DFT results

ordered Sr0.5Ca0.5TiO3 (Pmc2_1, orthorhombic), evaluated at temperature T = 300 K by r²SCAN → κ_lat 3.4 W/(m K), lattice contribution to thermal conductivity in the isotopically pure limit 3.4 W/(m K), κ_ph with boundary scattering for 100 nm grains 3.2 W/(m K), thermal diffusivity of the lattice 1.2 mm²/s, heat capacity at constant volume (C_v) 2.82 MJ/(m³ K), heat-capacity-weighted anharmonic linewidth (% of frequency) 4.1